With DFT (r2SCAN), we obtain for tetragonal BeCN2 in I-4m2 a formation energy from the elements of -0.54 eV/atom.

Calculations on perovskite-type LaRh3B with DFT (r2SCAN) yield a formation energy from the elements of -0.73 eV/atom.

With DFT (PBE), we obtain for orthorhombic barium yttrium indium selenide Ba2YInSe5 in Cmc21 a formation energy from the elements of -1.66 eV/atom.

With DFT (PBE), we obtain for tetragonal CrCoPt2 intermetallic in P4/mmm a formation energy from the elements of -0.19 eV/atom.

With DFT (r2SCAN), we obtain for cubic yttrium platinum arsenide YPtAs in F-43m a formation energy from the elements of -1.26 eV/atom.

Calculations on MnFeB in P4/mbm (no spin) with DFT (r2SCAN) yield a formation energy from the elements of 0.01 eV/atom.

With r2SCAN+rVV10, we obtain for α-PbO2 in Pbcn a formation energy from the elements of -1.03 eV/atom. In experiments on it, the formation enthalpy is -63.2 kcal/mol (α, 298 K).

Calculations on trigonal elemental selenium with DFT (PBE) yield a formation energy from the elements of 0.00 eV/atom. Experiment gives Se (amorphous, vitreous) a formation enthalpy of 5 kJ/mol (298 K).

Calculations on Ca6Pb2Sn in P-3m1 with DFT (PBE) yield a formation energy from the elements of -0.56 eV/atom.

Calculations on tetragonal potassium europium oxide KEuO2 in I-42d with DFT (PBE) yield a formation energy from the elements of -2.17 eV/atom.

Calculations on cubic cesium lead mercury chloride Cs2PbHgCl6 in Fm-3m with r2SCAN+rVV10 yield a formation energy from the elements of -1.66 eV/atom.

With DFT (PBE), we obtain for hexagonal SmPtIn intermetallic in P-62m a formation energy from the elements of -0.97 eV/atom.